calcium metaniobate (CaNb2O6) (space group #147)
functional: HSE06, on the structure from r2SCAN
electronic contribution to the relative permittivity at the HSE06 level: 3.93